Computed values

At the DFT-PBE level, HfZrSi2O8 (space group I-4m2) (+2.4% uniaxial strain along [100]) shows a V/N of 11.3 Å3/atom. According to MACE-MPA-0 (machine-learned potential), rhombohedral Zn₂Hg₂S₃Se (space group #160) has a min. optical phonon freq. at Γ (imag. as negative) of 24.61 cm⁻¹.